MEAM (force field) gives CrMn₂Ni (P4/mmm) a V/N of 12.0 A^3/atom. TM predicts that the (10-10) surface of Hf6AlAs2 (P-62m) (12.5 Å film) has a density of electronic states g(E) within roughly 0.2 eV on either side of the Fermi level of 0.885 states/eV per atom. AM05 gives In(Cd) in BaCdOSe (P6₃mc) (1 in 8) (remark: doubtful: the moment doesn't fit the electron count, so bands are partly filled on this k-mesh) a calculated widest gap in the density of states around EF of 1.246 eV and a calculated gap between the highest occupied and lowest unoccupied levels of 0.000 eV. r2SCAN+D3(BJ) gives a two-dimensional structure of Sn₃Pt₂S₁₀ (C2/m) (1 layer) (remark: doubtful: the result may have an error that comes from the set-up or the analysis) an effective mass of electrons of 0.83 mₑ. r²SCAN gives a neutral vanadium antisite on the Ru site in VRu₄Ge₃ (I4/mmm) (32-atom cell, from the pure elements) (remark: doubtful) an E_f of 0.01 eV. PBEsol predicts that a neutral Ga vacancy (next to 2 As and 2 P) in Ga3Al4P2As5 (I-4m2) (28-atom cell) has a mean outward NN displacement Δr around the defect of -0.186 angstrom and a largest host-atom relaxation distance of 0.283 angstrom. r2SCAN+rVV10 predicts that As(S) (site 2 of 2) in Ag₂ZnSnS₃Te (P1) (1 in 15) has a calculated widest gap in the density of states around EF of 0.299 eV and a calculated gap between the highest occupied and lowest unoccupied levels of 0.000 eV. PBEsol predicts that ScNiP (001) (Pnma) (7.0 Å film) has a work function Φ of 3.02 eV. PBEsol predicts that Zrᵢ (q = 0) in Zr₆Al₂P (P-62m) (27-atom cell, from the pure elements) has an E_f of 2.25 eV. RS-DDH predicts that Rb(Ra) in Ra₂ZrSnO₆ (Fm-3m) (1 in 8) has a calculated widest gap in the density of states around EF of 4.721 eV and a largest local magnetic moment (spin contribution) of 0.044 Bohr magnetons. TASK gives Re(Cu) in 3R-CuAlO₂ (1 in 16) a net spin magnetic moment per cell of 4 Bohr magnetons and a largest local magnetic moment (spin contribution) of 3.345 Bohr magnetons. r²SCAN predicts that MnPd₅Si (P4/mmm) has an a-axis length of 3.929 angstrom and a unit-cell parameter c of 6.810 angstrom.